We ran LAK on r²SCAN geometries on an O atom (bonded to 2 In and 2 Zn; 3.73 Å from the defect) at an O vacancy (charge 0; the missing O was bonded to 3 In and 1 Zn; nearest metals In at 1.8 Å, In at 2.0 Å, Zn at 2.1 Å, In at 2.6 Å and Ga at 3.3 Å) in amorphous indium gallium zinc oxide with an atomic ratio of In:Ga:Zn = 2:1:1 (remark: such values missed their lab check; a learned potential made the glass) and found that its quadrupole coupling C_Q of ¹⁷O is -1.50 MHz.
We ran HSE06 on r²SCAN geometries on an O atom (bonded to 2 In, 1 Ga and 1 Zn; 2.53 Å from the defect) at an O vacancy holding one H (charge -1; as H on metal; the missing O was bonded to 2 Ga and 1 Zn; nearest metals Ga at 1.6 Å, Zn at 1.7 Å, Ga at 2.1 Å, Ga at 3.1 Å and Zn at 3.5 Å) in a-InGaZnO₄ model prepared by cooling at 3 K/ps (remark: such values missed their lab check; a learned potential made the glass; it may ionize in a larger cell; metals trap two of the electrons, and in HSE06 such forms are almost never as stable as charge +1; the sign means little, as η is near 1) and found that its quadrupole coupling C_Q of ¹⁷O is 1.63 MHz.
When an O atom (bonded to 2 In, 1 Ga and 1 Zn; 3.69 Å from the defect) at an O vacancy holding two H (charge +2; as one H on metal and a hydroxyl; the missing O was bonded to 3 In and 1 Zn; nearest metals Zn at 1.9 Å, In at 2.0 Å, In at 2.3 Å, In at 2.9 Å and Zn at 3.7 Å) in amorphous indium gallium zinc oxide with an atomic ratio of In:Ga:Zn = 1:1:2 is calculated with r²SCAN (remark: such values missed their lab check; a learned potential made the glass), the quadrupole coupling C_Q of ¹⁷O is 3.34 MHz and the field-gradient asymmetry η is 0.74.
When an O atom (bonded to 3 In and 1 Zn; to 3 In without the defect; 3.78 Å from the defect) at interstitial H (charge -1; as H on metal; nearest metals Zn at 1.6 Å, In at 2.1 Å, Ga at 2.7 Å, In at 2.8 Å and In at 3.3 Å) in amorphous In-Ga-Zn oxide (In:Ga:Zn = 2:2:1) is calculated with r²SCAN (remark: such values missed their lab check; a learned potential made the glass; usually not the lowest form at this charge; includes a lasting rearrangement of the glass), the quadrupole coupling C_Q of ¹⁷O is -3.27 MHz and the field-gradient asymmetry η is 0.73.
We ran r²SCAN on an O atom (bonded to 1 Ga and 2 Zn; 2.91 Å from the defect) at an O vacancy holding two H (charge +2; as one H on metal and a hydroxyl; the missing O was bonded to 2 Ga and 1 Zn; nearest metals Ga at 1.8 Å, Zn at 1.9 Å, Ga at 2.0 Å, Ga at 3.2 Å and Ga at 3.4 Å) in amorphous In-Ga-Zn oxide (In:Ga:Zn = 1:1:4) (remark: such values missed their lab check; a learned potential made the glass; the sign means little, as η is near 1) and found that its quadrupole coupling C_Q of ¹⁷O is -4.24 MHz and its field-gradient asymmetry η is 0.95.
When an O atom (bonded to 1 In and 2 Ga; 3.35 Å from the defect) at an O vacancy holding two H (charge +2; as one H on metal and a hydroxyl; the missing O was bonded to 2 In and 1 Ga; nearest metals Ga at 1.9 Å, In at 2.3 Å, In at 2.3 Å, Ga at 3.6 Å and In at 3.7 Å) in amorphous In-Ga oxide (In:Ga = 1:1) is calculated with r²SCAN (remark: such values missed their lab check; a learned potential made the glass), the quadrupole coupling C_Q of ¹⁷O is 4.53 MHz and the field-gradient asymmetry η is 0.40.
When an O atom (bonded to 1 Ga and 2 Zn; 3.24 Å from the defect) at interstitial H (charge -1; as a hydroxyl; nearest metals Ga at 2.4 Å, In at 2.7 Å, In at 2.8 Å, Ga at 3.1 Å and Zn at 3.4 Å) in amorphous indium gallium zinc oxide with an atomic ratio of In:Ga:Zn = 1:3:2 is calculated with HSE06 on r²SCAN geometries (remark: such values missed their lab check; a learned potential made the glass; metals trap two of the electrons, and in HSE06 such forms are almost never as stable as charge +1), the quadrupole coupling C_Q of ¹⁷O is 4.95 MHz.
We ran LAK on r²SCAN geometries on an O atom (bonded to 1 In and 2 Ga; to 2 In and 1 Ga without the defect; 1.73 Å from the defect) at interstitial H (charge -1; as a hydroxyl; nearest metals Ga at 2.4 Å, Zn at 2.6 Å, In at 2.7 Å, Ga at 2.8 Å and In at 2.9 Å) in amorphous indium gallium zinc oxide with an atomic ratio of In:Ga:Zn = 3:2:1 (remark: such values missed their lab check; a learned potential made the glass; it may ionize in a larger cell; metals trap two of the electrons, and in HSE06 such forms are almost never as stable as charge +1) and found that its quadrupole coupling C_Q of ¹⁷O is -2.73 MHz.
We ran LAK on r²SCAN geometries on an O atom (bonded to 3 Ga; 3.30 Å from the defect) at an O vacancy holding two H (charge +2; as one H on metal and a hydroxyl; the missing O was bonded to 4 Ga; nearest metals Ga at 1.8 Å, Ga at 2.1 Å, Ga at 2.2 Å, Ga at 2.4 Å and Ga at 3.3 Å) in Ga₂O₃ in the amorphous phase (remark: such values missed their lab check; a learned potential made the glass) and found that its quadrupole coupling C_Q of ¹⁷O is 5.17 MHz.
When an O atom (bonded to 3 Ga at 1.85 to 1.92 Å) in amorphous In-Ga-Zn oxide (In:Ga:Zn = 1:4:1) (defect-free, quenched sample 1) is calculated with r²SCAN with semicore states (remark: such values missed their lab check; a learned potential made the glass), the quadrupole coupling C_Q of ¹⁷O is 5.81 MHz.
We ran r²SCAN on an O atom (bonded to 2 In and 1 Ga at 1.80 to 2.12 Å) in amorphous indium gallium zinc oxide with an atomic ratio of In:Ga:Zn = 3:1:1 (defect-free, melt-quenched sample 1) (remark: such values missed their lab check; a learned potential made the glass) and found that its quadrupole coupling C_Q of ¹⁷O is 5.30 MHz and its field-gradient asymmetry η is 0.57.
We ran LAK on r²SCAN geometries on an O atom (bonded to 1 In, 1 Ga and 2 Zn; 3.39 Å from the defect) at an O vacancy holding two H (charge +2; as one H on metal and a hydroxyl; the missing O was bonded to 2 In, 1 Ga and 1 Zn; nearest metals Zn at 1.9 Å, In at 2.2 Å, Ga at 2.4 Å, In at 2.6 Å and Zn at 3.2 Å) in amorphous indium gallium zinc oxide with an atomic ratio of In:Ga:Zn = 2:1:2 (remark: such values missed their lab check; a learned potential made the glass) and found that its quadrupole coupling C_Q of ¹⁷O is 3.10 MHz.
When an O atom (bonded to 2 Ga and 1 Zn at 1.84 to 1.93 Å) in amorphous Ga-Zn oxide (Ga:Zn = 2:1) (defect-free, quenched sample 1) is calculated with LAK on r²SCAN geometries (remark: such values missed their lab check; a learned potential made the glass), the quadrupole coupling C_Q of ¹⁷O is 5.00 MHz.